DFT results

## zinc oxide, complex formed by a Na-on-Zn substitution and an O vacancy, charge 0, spin 1/2, about Cs symmetry, nucleus: Na with 3 O at 2.16 to 2.18 Å, part of the defect, 3.27 Å from the atom with the most spin
DD-PBE0 on HSE06 geometries results
remark: this charge is never the stable one; the isotropic part lacks core polarization
²³Na Fermi contact term: 47.3 MHz
anisotropic ²³Na hyperfine constant b (A∥ = a + 2b): 5.29 MHz